Calculated properties

Calculations on Rb3PdF5 [P4/mbm, no. 127] with r2SCAN shifted to the HSE06 gap yield a real part of the refractive index at 589 nm with the electric field perpendicular to c of 1.52 and a nc(589 nm) of 1.54. With r2SCAN shifted to the HSE06 gap, we obtain for Ba3PbO4 [C2/m, no. 12] a refractive index along the b axis at 589 nm of 2.17, an index of refraction for a-polarized light (589 nm) of 2.17 and a nc(589 nm) of 2.20. Calculations on Rb2HgCl2F2 [I4/mmm] with r2SCAN+rVV10 shifted to the HSE06 gap yield a real part of the refractive index at 589 nm with the electric field perpendicular to c of 1.66 and a nc(589 nm) of 1.77. Calculations on KAgMnBr4 [P21/m, no. 11] with r2SCAN+U+rVV10 shifted to the HSE06 gap yield a refractive index along the b axis at 589 nm of 1.88, a refractive index at 589 nm in a direction 38° from the a axis of 1.88 and a n(589 nm) at 24° from c of 1.92. Calculations on C17H14N4S [P21, no. 4] with r2SCAN+rVV10 shifted to the HSE06 gap yield a n(589 nm) at 11° from c of 1.87, a refractive index at 589 nm in a direction 29° from the a axis of 2.15 and a refractive index along the b axis at 589 nm of 2.24. Calculations on Li2PaCl6 [P42/mnm, no. 136] with r2SCAN shifted to the HSE06 gap yield a real part of the refractive index at 589 nm with the electric field perpendicular to c of 1.72 and a nc(589 nm) of 1.75. Calculations on CaS2O7 [P-1, no. 2] with r2SCAN shifted to the HSE06 gap yield a refractive index at 589 nm in a direction 41° from the b axis of 1.49, a n(589 nm) at 34° from c of 1.50 and a refractive index at 589 nm in a direction 29° from the a axis of 1.51. Calculations on Sr2MgUO6 [P21/c] with r2SCAN shifted to the HSE06 gap yield a n(589 nm) at 13° from c of 1.98, a refractive index along the b axis at 589 nm of 1.98 and a refractive index at 589 nm in a direction 22° from the a axis of 1.99.